DFT results

beta-Si3N4, C_Si, total spin moment of 1 μB in the +1 charge state and 0 μB in the 0 charge state / HISS (remark: one vibration describes it poorly; from an extrapolated curve; such barriers missed their lab check, and real ones can be far lower) / classical hole-capture energy barrier from the crossing of the configuration-coordinate curves, initial charge 0 0.15 eV / Marcus hole-capture barrier, q = 0 0.06 eV
monoclinic ZrO2 (P21/c), Sr on Zr's site, net spin 1 μB at charge +1 and 0 μB at charge 0 / DD-r2SCAN (remark: the same atoms are lower as another defect; the host also self-traps holes; from an extrapolated curve; such barriers missed their lab check, and real ones can be far lower) / classical hole-capture energy barrier from the crossing of the configuration-coordinate curves, initial charge 0 0.01 eV / Marcus hole-capture barrier, q = 0 0.01 eV
monoclinic HfO2 (P21/c), interstitial Fe, net spin 3 μB at charge +1 and 2 μB at charge 0 / HISS (remark: one vibration describes it poorly; from an extrapolated curve; such barriers missed their lab check, and real ones can be far lower) / electron capture barrier E_b (classical, CCD, initial charge state q = +1) 0.01 eV / Marcus electron-capture barrier, q = +1 0.01 eV
wurtzite ZnO (P63mc), Se on O's site, net spin 1 μB at charge +1 and 0 μB at charge 0 / hybrid DFT (HSE06) (remark: such barriers missed their lab check, and real ones can be far lower) / electron capture barrier E_b (classical, CCD, initial charge state q = +1) 0.87 eV
zinc-blende InP (F-43m), Rh on In's site, net spin 2 μB at charge 0 and 3 μB at charge -1 / hybrid DFT (HSE06) (remark: the spin is unsure; such barriers missed their lab check, and real ones can be far lower) / electron capture barrier E_b (classical, CCD, initial charge state q = 0) 0.17 eV / Marcus electron-capture barrier, q = 0 0.18 eV / Marcus hole-capture barrier, q = -1 0.47 eV
beta-Ga2O3 (C2/m, no. 12), Zr_Ga–V_Ga pair, on Ga bonded to 4 O at 1.84 Å on average and Ga bonded to 4 O at 1.84 Å on average, magnetization 2 μB per cell at charge 0 and 1 μB per cell at charge -1 / HISS (remark: it has rearranged away from the named sites; one charge is never the lowest (negative U); the host also self-traps holes; from an extrapolated curve; such barriers missed their lab check, and real ones can be far lower) / classical hole-capture energy barrier from the crossing of the configuration-coordinate curves, initial charge -1 0.26 eV
AlN, Pt_Al, total spin moment of 1 μB in the -2 charge state and 0 μB in the -3 charge state / hybrid DFT (HSE06) (remark: the carrier changes its orbital on the way; such barriers missed their lab check, and real ones can be far lower) / electron capture barrier E_b (classical, CCD, initial charge state q = -2) 0.07 eV / Marcus electron-capture barrier, q = -2 0.04 eV
MgO, V_O, total spin moment of 1 μB in the +1 charge state and 0 μB in the 0 charge state / DD-r2SCAN (remark: such barriers missed their lab check, and real ones can be far lower) / electron capture barrier E_b (classical, CCD, initial charge state q = +1) 1.23 eV / Marcus electron-capture barrier, q = +1 1.08 eV
bixbyite In2O3 (Ia-3, no. 206), C_O–H_i pair, total spin moment of 0 μB in the +3 charge state and 1 μB in the +2 charge state, with a metastable structure in the +3 charge state / DFT (r2SCAN) (remark: it has rearranged away from the named sites; one charge is never the lowest (negative U); from an extrapolated curve; such barriers missed their lab check, and real ones can be far lower) / electron capture barrier E_b (classical, CCD, initial charge state q = +3) 0.00 eV / Marcus electron-capture barrier, q = +3 0.00 eV
alpha-Al2O3 (R-3c, no. 167), Na_Al, total spin moment of 2 μB in the 0 charge state and 1 μB in the -1 charge state / hybrid DFT (HSE06) (remark: the carrier changes its orbital on the way; from an extrapolated curve; such barriers missed their lab check, and real ones can be far lower) / classical hole-capture energy barrier from the crossing of the configuration-coordinate curves, initial charge -1 0.00 eV
monoclinic InGaZnO4 (P2/m, no. 10), Al_Zn–V_Ga pair, ordered cations, spin moment of 1 μB in the -1 charge state and 0 μB in the -2 charge state / HISS (remark: one charge is never the lowest (negative U); the same atoms are lower as another defect; from an extrapolated curve; such barriers missed their lab check, and real ones can be far lower) / classical hole-capture energy barrier from the crossing of the configuration-coordinate curves, initial charge -2 0.13 eV
A-La2O3, Cr_La, total spin moment of 5 μB in the -2 charge state and 4 μB in the -3 charge state / DD-r2SCAN (remark: one charge is never the lowest (negative U); the spin is unsure; it has rearranged away from the named sites; from an extrapolated curve; such barriers missed their lab check, and real ones can be far lower) / electron capture barrier E_b (classical, CCD, initial charge state q = -2) 0.02 eV / Marcus electron-capture barrier, q = -2 0.01 eV
4H-SiC, B_C–V_C pair, C(k) and C(k) sites, total magnetization 1 μ_B (q = 0) and 0 μ_B (q = -1) / hybrid DFT (HSE06) (remark: from an extrapolated curve; such barriers missed their lab check, and real ones can be far lower) / classical hole-capture energy barrier from the crossing of the configuration-coordinate curves, initial charge -1 1.10 eV
GaN, Li_Ga–Zn_Ga pair, total spin moment of 1 μB in the 0 charge state and 2 μB in the -1 charge state, with a metastable structure in the -1 charge state / HISS (remark: from an extrapolated curve; such barriers missed their lab check, and real ones can be far lower) / classical hole-capture energy barrier from the crossing of the configuration-coordinate curves, initial charge -1 1.67 eV
α-quartz SiO2 (P3221), C on O's site next to interstitial K, net spin 0 μB at charge +3 and 1 μB at charge +2 / HISS (remark: it has rearranged away from the named sites; the same atoms are lower as another defect; the pair isn't bound at some charges; an unsure charge correction; one vibration describes it poorly; such barriers missed their lab check, and real ones can be far lower) / classical hole-capture energy barrier from the crossing of the configuration-coordinate curves, initial charge +2 0.17 eV / Marcus hole-capture barrier, q = +2 0.10 eV
GaAs, Ga_As–V_As pair, total spin moment of 1 μB in the -2 charge state and 0 μB in the -3 charge state, with a metastable structure in the -2 charge state / DFT (r2SCAN) (remark: one charge is never the lowest (negative U); the same atoms are lower as another defect; such barriers missed their lab check, and real ones can be far lower) / electron capture barrier E_b (classical, CCD, initial charge state q = -2) 0.00 eV / Marcus electron-capture barrier, q = -2 0.00 eV / Marcus hole-capture barrier, q = -3 0.75 eV
Si, Sn_Si–C_i pair, total spin moment of 0 μB in the 0 charge state and 1 μB in the -1 charge state / DD-r2SCAN (remark: such barriers missed their lab check, and real ones can be far lower) / electron capture barrier E_b (classical, CCD, initial charge state q = 0) 0.02 eV / Marcus electron-capture barrier, q = 0 0.01 eV / Marcus hole-capture barrier, q = -1 2.17 eV
rutile GeO2, Zn_Ge, total spin moment of 1 μB in the -1 charge state and 0 μB in the -2 charge state / DFT (r2SCAN) (remark: such barriers missed their lab check, and real ones can be far lower) / electron capture barrier E_b (classical, CCD, initial charge state q = -1) 0.53 eV / Marcus electron-capture barrier, q = -1 0.72 eV / Marcus hole-capture barrier, q = -2 0.00 eV
rutile TiO2, substitutional vanadium on the Ti site, total spin moment of 1 μB in the 0 charge state and 2 μB in the -1 charge state / hybrid DFT (HSE06) (remark: depends on the cell's size; such barriers missed their lab check, and real ones can be far lower) / electron capture barrier E_b (classical, CCD, initial charge state q = 0) 0.00 eV / Marcus electron-capture barrier, q = 0 0.00 eV
rutile SnO2 (P42/mnm), Re on Sn's site, net spin 2 μB at charge +1 and 3 μB at charge 0 / DFT (r2SCAN) (remark: one charge would lose its carrier to a band; from an extrapolated curve; such barriers missed their lab check, and real ones can be far lower) / classical hole-capture energy barrier from the crossing of the configuration-coordinate curves, initial charge 0 0.40 eV
HfZrO4 (Pc, no. 7), V_O–V_O pair, two O sites: 2 Hf + 1 Zr at d̄ = 2.11 Å, and 2 Hf + 2 Zr at d̄ = 2.19 Å, M = 1 μB (q = -1), 0 μB (q = -2), metastable at q = -1 / DFT (r2SCAN) (remark: one charge is never the lowest (negative U); such barriers missed their lab check, and real ones can be far lower) / electron capture barrier E_b (classical, CCD, initial charge state q = -1) 0.03 eV / Marcus electron-capture barrier, q = -1 0.02 eV
hafnon (HfSiO4), Ge_Hf, total spin moment of 1 μB in the +1 charge state and 0 μB in the 0 charge state / DD-r2SCAN (remark: the carrier moves to other atoms on the way, and a lower barrier may exist; such barriers missed their lab check, and real ones can be far lower) / classical hole-capture energy barrier from the crossing of the configuration-coordinate curves, initial charge 0 0.01 eV / Marcus hole-capture barrier, q = 0 0.00 eV
ZnSe, As_Se, total spin moment of 1 μB in the 0 charge state and 0 μB in the -1 charge state / DFT (r2SCAN) (remark: such barriers missed their lab check, and real ones can be far lower) / electron capture barrier E_b (classical, CCD, initial charge state q = 0) 1.04 eV
sinoite (Si2N2O), O_N, total spin moment of 1 μB in the 0 charge state and 0 μB in the -1 charge state, with a metastable structure in the -1 charge state / DFT (r2SCAN) (remark: one charge is never the lowest (negative U); such barriers missed their lab check, and real ones can be far lower) / electron capture barrier E_b (classical, CCD, initial charge state q = 0) 0.02 eV / Marcus electron-capture barrier, q = 0 0.02 eV / classical hole-capture energy barrier from the crossing of the configuration-coordinate curves, initial charge -1 1.43 eV / Marcus hole-capture barrier, q = -1 1.03 eV